When trigonal Ge2SbGaTe5 in P3m1 (+2% biaxial strain in the (0001) plane, other dimensions held) is calculated with vdW-DF-C09, the energy relative to the unstrained cell is 7.819 meV/atom and the mean in-plane stress, positive in tension is 2.092 GPa.

We ran Stillinger-Weber (force field) on trigonal ordered Cd0.5Zn0.5S0.5Se0.5 in P3m1 (-2.4% uniaxial strain along [0001]) and found that its energy relative to the unstrained cell is 4.453 meV/atom and its uniaxial stress, positive in tension is -2.516 GPa.